First-principles data

Formula & Symmetry & Case & Theory & DOS within ~0.2 eV of EF [states/eV per atom] \\
\hline
tetragonal cerium copper silicide (CeCu2Si2) & I4/mmm & (100) slab, slab thickness = 6.0 Å & r2SCAN+D3(BJ)+SOC & 1.587 \\